compound	case	theory	remark	result
F-Si(100) surface (2×1, 1 F on each dimer atom)	etch step (*O)(*Si)(*SiF)SiF + HF(g) → (*O)(*SiF)SiF2 + *SiH (HF breaking the Si-Si back bond; O inserted in one of its back bonds), computational cell spanning 1.18 nm² in the surface plane	transition-state theory on rev-vdW-DF2//r2SCAN+rVV10	r2SCAN+rVV10 missed its lab check on barriers	log₁₀[r(1 Torr, 25 °C)/s⁻¹] for reaction from the gas phase (r per free site) -15.0; log₁₀[r(1 Torr, 250 °C)/s⁻¹] for reaction from the gas phase (r per free site) -7.2; log₁₀[r(1 Torr, 600 °C)/s⁻¹] for reaction from the gas phase (r per free site) -3.0; base-10 logarithm of the first-order rate constant in s⁻¹ for reaction of the adsorbed reactant at 25 °C -11.7; base-10 logarithm of the first-order rate constant in s⁻¹ for reaction of the adsorbed reactant at 250 °C -1.5; base-10 logarithm of the first-order rate constant in s⁻¹ for reaction of the adsorbed reactant at 600 °C 3.9
amorphous SiO2 with 4.1 OH per nm²	reaction OH* + EtSH → SEt* + H2O (surface group's replacement), 1.45 nm² cell	transition-state theory on RPBE//r2SCAN+rVV10	not checked against measurements; one patch of a glass that a learned potential made	log10 of the gas-surface reaction rate in s⁻¹ per free site at a reactant gas pressure of 1 Torr and 100 °C -24.3; log10 of the gas-surface reaction rate in s⁻¹ per free site at a reactant gas pressure of 1 Torr and 200 °C -19.1; log10 of the gas-surface reaction rate in s⁻¹ per free site at a reactant gas pressure of 1 Torr and 300 °C -15.7; log10 of the gas-surface reaction rate in s⁻¹ per free site at a reactant gas pressure of 1 Torr and 400 °C -13.3
H/Ge(110) surface, H-covered everywhere but the reaction site	reaction H2S(g) → SH* + H* (dissociative adsorption) at two bonded surface atoms (bare Ge and bare Ge), cell cross-section 1.36 nm² parallel to the surface	transition-state theory on r2SCAN+rVV10	this method missed its lab check on barriers	log10 of the gas-surface reaction rate in s⁻¹ per free site at a reactant gas pressure of 1 Torr and 300 °C 4.7; log10 of the gas-surface reaction rate in s⁻¹ per free site at a reactant gas pressure of 1 Torr and 400 °C 4.3; log10 of the gas-surface reaction rate in s⁻¹ per free site at a reactant gas pressure of 1 Torr and 500 °C 4.0; log₁₀ of the first-order rate constant for reaction from the adsorbed state, in s⁻¹, at 300 °C 9.7; log₁₀ of the first-order rate constant for reaction from the adsorbed state, in s⁻¹, at 400 °C 10.1; log₁₀ of the first-order rate constant for reaction from the adsorbed state, in s⁻¹, at 500 °C 10.4
Si0.5Ge0.5(100)-(2×1) with one H per dimer atom	etch step Cl2(g) → Cl (on a further Si) + Cl (on a further Si), with the surface's Ge-Si and Ge-Si parted (the first reaction of Cl2 near the Ge-Ge back bond of (*Ge)2(*SiH)GeH), simulation cell with a 1.22 nm² cross-section parallel to the surface	transition-state theory on HSE06-D3(BJ)//r2SCAN+rVV10	r2SCAN+rVV10 missed its lab check on barriers; a lower path may exist; another bond may react more easily; one random arrangement of the alloy; the path was followed in a higher electronic state	log10 of the rate of passing over the activation barrier in s⁻¹ per available site, gas reactant at 1 Torr, 25 °C -2.4; log10 of the rate of passing over the activation barrier in s⁻¹ per available site, gas reactant at 1 Torr, 250 °C -0.2; log10 of the rate of passing over the activation barrier in s⁻¹ per available site, gas reactant at 1 Torr, 600 °C 1.1; log10 of the first-order rate constant in s⁻¹ for reaction of the adsorbed reactant at 25 °C 2.5; log10 of the first-order rate constant in s⁻¹ for reaction of the adsorbed reactant at 250 °C 6.7; log10 of the first-order rate constant in s⁻¹ for reaction of the adsorbed reactant at 600 °C 8.9